Simulation summary

Formula & Case & Theory & Remark & Result \\
\hline
chlorinated rutile TiO2(110), with 2.6 terminal Cl and 2.6 bridging Cl per nm² & etch step *TiCl2 + *O + HF(g) + HF(g) → *TiCl2-F + *O-H + HF(g), where F is shared with Ti (HF splitting its H-F bond over TiCl2 and O, with a second HF as the proton's relay), at a site where one Ti atom starts bonded to O at 1.83, O at 1.84, O at 1.96, O at 2.01, Cl at 2.47, Cl at 2.50 Å, 1.15 nm² cell & RPBE//r²SCAN+rVV10 & not checked against measurements; a barrierless path may exist; a higher saddle may lie on the way; includes the strain of a crowded layer; sensitive to the slab's thickness; the barrier may be largely the molecule's release from another site; the saddle covers only a later part of the step & intrinsic barrier from the adsorbed state 1.25 eV; energy of the TS referenced to the separated reactants 0.83 eV \\
β-Si3N4(0001) with 6.0 NH2 and 6.0 NH per nm² & etch step (*N)SiF3 + HF(g) + HF(g) → *NH + HF(g) + SiF4(g) (HF breaking the last Si-N back bond, with a second HF as the proton's relay; once the site has reacted with 2 HF; the site also has a dative bond), 1.50 nm² cell & ωB97M-V//r²SCAN+rVV10 with a CCSD(T) cluster correction & r2SCAN+rVV10 missed its lab check on barriers; a higher saddle may lie on the way; a lower path may exist; other bonds change too; the reference surface relaxed to a lower form; the saddle covers only a later part of the step & intrinsic barrier from the adsorbed state 2.06 eV \\
clean AlSb(110) & reaction AsH2C(CH3)3(g) → AsHC(CH3)3* + H* (dissociative adsorption; AsHC(CH3)3 goes to the Al atom and H to the Sb atom) at two bonded surface atoms (bare Al and bare Sb), 1.61 nm² cell & HSE06-D3(BJ)//r²SCAN+rVV10 & r2SCAN+rVV10 missed its lab check on barriers & forward reaction barrier from the adsorbed state 1.34 eV; apparent barrier referenced to separated reactants -0.08 eV; reverse barrier height E_b,rev 0.75 eV \\
Ta2O5 with an amorphous structure & reaction Ta-O + H2S → Ta-SH + H-O of one molecule with one Ta-O bond, at one 1.94 Å bond picked for a low product, with the attacked Ta bonded to 6 O, and the leaving O to 2 Ta at an angle of 133° to the bond & r²SCAN+rVV10 & barely checked against measurements; a learned potential made the glass; other bonds change too; probably about 0.2 eV too low, to judge by coupled cluster on molecules; the search is unsure in glasses with a metal; includes the molecule's move from another atom, where it may react more easily; the attacked bond doesn't fully break; a higher saddle may lie on the way & E_a (from the molecule's lowest state next to the bond) 3.58 eV \\
La2Si2O7 with an amorphous structure & reaction La-O + NH3 → La-NH2 + H-O of one molecule with one La-O bond, at the bond with the lowest transition state found & r²SCAN on r²SCAN+rVV10 geometries & barely checked against measurements; a learned potential made the glass; probably about 0.2 eV too low, to judge by coupled cluster on molecules; the search is unsure in glasses with a metal; the attacked bond doesn't fully break & E_a (from the molecule's lowest state next to the bond) 1.07 eV \\
hydroxylated α-Al2O3(0001) slab carrying 15.3 bridging OH groups per square nanometre & reaction O-H* + SiMe(NMe2)3 → O-SiMe(NMe2)2* + HNMe2 (first ligand exchange), 1.37 nm² cell & HSE06-D3(BJ)//r²SCAN+rVV10 & r2SCAN+rVV10 missed its lab check on barriers & barrier height ΔE‡ referenced to the adsorbed reactant state 2.18 eV; E(TS) − E(separated reactants) 1.28 eV; transition-state energy relative to the adsorbed products 2.65 eV; overall energy barrier including desorption (largest rise from any state to a subsequent one) 2.18 eV \\
unpassivated Co(0001) surface & reaction SiH3* → SiH2* + H* (further dissociation; following SiH4 → SiH3* + H*; the grafted Si is bonded to three Co of the surface), 0.84 nm² cell & r²SCAN+rVV10 & not checked against measurements & reaction barrier 0.05 eV; reverse barrier height E_b,rev 0.13 eV \\
bare Cu2O(111) & etch step Cl2(g) → 2 Cl (each on 1 Cu), with the surface's Cu-Cu formed, and Cu-Cu and Cu-Cu parted (Cl2 breaking its Cl-Cl bond), 1.24 nm² cell & r²SCAN+rVV10 & not checked against measurements; no saddle was found; the surface is metastable, as it has a lower form & activation energy relative to the start of the reaction path 0.00 eV \\
α-quartz SiO2(0001) carrying 9.7 F per nm² & etch step (*O)SiF3 + Cl2(g) → *OCl + SiClF3(g) (Cl2 breaking the last Si-O back bond; once the site has reacted with 1 HF), 1.44 nm² cell & HSE06-D3(BJ)//r²SCAN+rVV10 & r2SCAN+rVV10 missed its lab check on barriers; a lower path may exist & intrinsic barrier from the adsorbed state 3.07 eV; energy of the TS referenced to the separated reactants 2.84 eV; E_TS − E_products(ads) 1.54 eV; overall barrier including desorption (largest rise from any state to a later one) 3.07 eV \\
H-Ge(110) surface with each top Ge atom singly terminated & etch step (*Ge)(*GeH)2GeH + HBr(g) → (*GeH)2GeHBr + *GeH (HBr breaking the Ge-Ge back bond), 1.36 nm² cell & rev-vdW-DF2//r²SCAN+rVV10 & r2SCAN+rVV10 missed its lab check on barriers & ΔE‡ relative to the adsorbed reactants 1.81 eV; ΔE‡ measured from the separated reactants 1.63 eV; back-reaction barrier 1.89 eV; overall barrier height (largest energy of any state relative to any preceding state) 1.81 eV \\
otherwise clean Si0.5Ge0.5(001)-(2×1) coherently strained to Si (−2.0% strain) & reaction Al(CH3)2* → AlCH3* + CH3* (decomposition of an adsorbed fragment; the group's CH3 moves to a surface Si atom that is three or more bonds from its site, and its Al atom bonds to a surface Si atom that is two bonds from its site) at the two atoms of one dimer (Si-Al(CH3)2 and Si-CH3), 2.36 nm² cell & rev-vdW-DF2//r²SCAN+rVV10 & r2SCAN+rVV10 missed its lab check on barriers; a state with two lone dangling bonds may have a lower, spin-polarized form; one random arrangement of the alloy; the surface rearranged as it relaxed & activation energy from the start of the reaction path 0.47 eV; reverse barrier height E_b,rev 0.95 eV \\
GaSb(110) clean surface & reaction Zn(CH3)2(g) → ZnCH3* + CH3* (dissociative adsorption; ZnCH3 goes to the Sb atom and CH3 to the Ga atom) at two bonded surface atoms (bare Ga and bare Sb), 1.58 nm² cell & r²SCAN+rVV10 & this method missed its lab check on barriers & forward reaction barrier from the adsorbed state 0.21 eV; apparent barrier referenced to separated reactants -0.48 eV; reverse barrier height E_b,rev 0.71 eV; energetic span δE, max(E_j − E_i) with state j after state i 0.21 eV \\
surface site with coordination number 5 on α-AlF3(01-12) & ligand transfer F* + AlCl(CH3)2 → CH3* + AlFCl(CH3), which hands CH3 to a top Al atom (originally bonded to 5 F), 1.92 nm² cell & r²SCAN+rVV10 & this method missed its lab check on barriers; a higher saddle may lie on the way; a lower path may exist; the saddle may be that of another motion & intrinsic barrier from the adsorbed state 0.67 eV; energy of the TS referenced to the separated reactants -1.53 eV; E_TS − E_products(ads) 0.49 eV \\
Si(100)-(2×1), with one NH2 and one H on each dimer, and every NH2 on the same side of the row & etch step (*Si)2(*SiH)Si(NH2) + HCl(g) → (*Si)2SiCl(NH2) + *SiH2 (HCl breaking the Si-Si dimer bond), 1.18 nm² cell & RPBE//r²SCAN+rVV10 & r2SCAN+rVV10 missed its lab check on barriers; a higher saddle may lie on the way; a proton is already shared or passed in the adsorbed state & ΔE‡ relative to the adsorbed reactants 1.38 eV \\
amorphous Si4O5N2 & reaction Si-O + HBr → Si-Br + H-O of one molecule with one Si-O bond, at the bond with the lowest transition state found & rev-vdW-DF2 on r²SCAN+rVV10 geometries & barely checked against measurements; a learned potential made the glass; probably about 0.2 eV too low, to judge by coupled cluster on molecules & E_a (from the molecule's lowest state next to the bond) 0.38 eV \\
LaF3(0001) & ligand transfer F* + HI → I* + HF, which hands I to a top La atom (originally bonded to 9 F), 1.33 nm² cell & ωB97M-V//r²SCAN+rVV10 & r2SCAN+rVV10 missed its lab check on barriers; a higher saddle may lie on the way; a lower path may exist; other bonds change too; the saddle may be that of another motion & intrinsic barrier from the adsorbed state -0.01 eV; energy of the TS referenced to the separated reactants -0.29 eV; E_TS − E_products(ads) 0.43 eV \\
otherwise clean GaAs(001)-β2(2×4) surface & reaction Ga(C2H5)2* → GaC2H5* + H* + C2H4(g) (β-hydride elimination; the group's β H atom goes to a surface As atom that is two bonds from its site) at a threefold atom at the trench's edge and the dimer atom that it bears (Ga-H and As-Ga(C2H5)2), 2.55 nm² cell & HSE06-D3(BJ)//r²SCAN+rVV10 & not checked against measurements & activation energy from the start of the reaction path 2.44 eV; barrier for the back reaction of the adsorbed products 0.54 eV; overall energy barrier including desorption (largest rise from any state to a later one) 2.44 eV \\
unpassivated InP(110) surface & etch step *PH2 + *PH → *P + PH3(g) (PH3 forming from PH2 and a neighbouring PH; once the site has reacted with 3 HF), 1.47 nm² cell & rev-vdW-DF2//r²SCAN+rVV10 & not checked against measurements; a higher saddle may lie on the way; the initial surface may have a lower form; the reference surface relaxed to a lower form; the saddle covers only a later part of the step & activation energy E_a 1.04 eV \\
Al2SiO5 with an amorphous structure & reaction Si-O + HCl → Si-Cl + H-O of one molecule with one Si-O bond, at one 1.57 Å bond picked for a low transition state, with the attacked Si bonded to 4 O, and the leaving O to 1 Si and 1 Al at an angle of 134° to the bond & PBE0-D3(BJ) on r²SCAN+rVV10 geometries & barely checked against measurements; a learned potential made the glass; other bonds change too; probably about 0.2 eV too low, to judge by coupled cluster on molecules; the search is unsure in glasses with a metal; the attacked bond doesn't fully break & E_a (from the molecule's lowest state next to the bond) 0.59 eV \\
amorphous hydrogenated silicon with 10 at.% hydrogen content (simulated as H12Si108) & reaction Si-H + H2S → Si-SH + H2 of one molecule with one Si-H bond, at one 1.5 Å bond picked for a low product, with the attacked Si bonded to 1 H and 3 Si, and the leaving H to 1 Si & r²SCAN on r²SCAN+rVV10 geometries & barely checked against measurements; a learned potential made the glass; other bonds change too; probably about 0.2 eV too low, to judge by coupled cluster on molecules; includes the molecule's move from another atom, where it may react more easily & E_a (from the molecule's lowest state next to the bond) 1.82 eV \\
otherwise H-passivated diamond(001)-2×1 & reaction H(g) + NH2* → NH* + H2(g) (abstraction by a radical) at a surface C atom, a neighbouring C bears H, 1.01 nm² cell & r²SCAN+rVV10 & this method missed its lab check on barriers & forward reaction barrier from the adsorbed state 0.17 eV; apparent barrier referenced to separated reactants 0.07 eV; barrier for the back reaction of the adsorbed products 0.51 eV; overall energy barrier including desorption (largest rise from any state to a later one) 0.17 eV \\
otherwise bare InN(10-10) & reaction OH* + H* → O* + H2(g) (elimination from an adsorbed fragment; the group's H leaves with the other site's H) at two bonded surface atoms (In-OH and N-H), 1.61 nm² cell & RPBE//r²SCAN+rVV10 & not checked against measurements; a spin crossing wasn't calculated; the surface rearranged as it relaxed & E_a, largest rise from a local minimum to a saddle point 4.86 eV \\
clean mixed-dimer GaP(001)-2×4 & reaction H2O(g) → OH* + H* (dissociative adsorption; OH goes to the Ga atom and H to the P atom) at the two atoms of one dimer (bare Ga and bare P), 2.36 nm² cell & HSE06-D3(BJ)//r²SCAN+rVV10 & r2SCAN+rVV10 missed its lab check on barriers & barrier height ΔE‡ referenced to the adsorbed reactant state 0.78 eV; E(TS) − E(separated reactants) 0.24 eV; energy barrier in the reverse direction 0.98 eV \\
wurtzite ZnO(0001) with a bridging hydroxyl coverage of 5.6 OH/nm² & reaction O-SnMe3* + H2O → O-SnMe2(OH)* + CH4 (co-reactant's ligand exchange; following O-H* + SnMe4 → O-SnMe3* + CH4; the grafted Sn is bonded to one O of the surface), 1.08 nm² cell & r²SCAN+rVV10 & this method missed its lab check on barriers; a higher saddle may lie on the way; the barrier may be largely the molecule's release from another site; the polar slab has an unscreened field; the saddle covers only a later part of the step & forward reaction barrier from the adsorbed state 1.17 eV; apparent barrier referenced to separated reactants -0.04 eV \\